Computed values

At the r2SCAN level, rhombohedral BaOsF6 (R-3m, No. 166) (at a pressure of 5 GPa) shows an atomic volume of 13.8 Å^3/atom. At the PET-MAD-S 1.6 (machine-learned potential) level, MgGeTe2 (P4/mmm) shows a polycrystalline shear modulus in the Voigt-Reuss-Hill approximation of 35.02 GPa, a modulus of elasticity (Hill average) of 84.24 GPa, an elastic stiffness coefficient c11 of 91.67 GPa, an elastic stiffness coefficient c12 of 38.44 GPa, an elastic stiffness coefficient c13 of 13.16 GPa and an elastic stiffness coefficient c33 of 112.0 GPa.